PET-OMAD-S (machine-learned potential) predicts that Ru3Pd3Al5Sn (Cmm2) has an enthalpy of formation of -0.74 eV/atom.
DFT-LDA gives Ca3Ti2O7 (Imm2, #44) (remark: doubtful: it includes the strain energy of another functional's geometry) an enthalpy of formation of -3.51 eV/atom. Experimentally, Ca3Ti2O7 (Cmc21) has a formation enthalpy of -3950.5 kJ/mol (298 K).
DFT (r2SCAN) gives Ta3NbRu2 (P-1) an enthalpy of formation of -0.31 eV/atom.
hybrid DFT (HSE06) predicts that ordered Hg0.5Zn0.5S0.5Se0.5 (P2/m, #10) (remark: doubtful: it includes the strain energy of another functional's geometry) has an enthalpy of formation of -0.26 eV/atom.
DFT (r2SCAN) predicts that MoSi2-type Zr2Pd has an enthalpy of formation of -0.51 eV/atom.
PET-OMAD-S (machine-learned potential) gives AuSnSb (P-43m, #215) an enthalpy of formation of -0.06 eV/atom.
hybrid DFT (HSE06) gives CaMg5GaSn (C2/c, #15) an enthalpy of formation of -0.22 eV/atom.
MS2 predicts that BaPd2Sb2 (I4/mmm) (remark: doubtful: it includes the strain energy of another functional's geometry) has an enthalpy of formation of -0.84 eV/atom.
MACE-MPA-0 (machine-learned potential) predicts that CaZrPb2O6 (P4mm) (remark: doubtful: it relaxed to a cell whose proportions differ from the given one's by over 8%) has an enthalpy of formation of -2.17 eV/atom.
DFT (r2SCAN) gives Mo2WGe2 (P4/mbm, #127) an enthalpy of formation of 0.20 eV/atom.
DFT (r2SCAN) predicts that Nb3Ir (Pm-3n, #223) has an enthalpy of formation of -0.50 eV/atom.
DFT (PBEsol) gives PbCdSn2Se4 (P-1, #2) an enthalpy of formation of -0.46 eV/atom.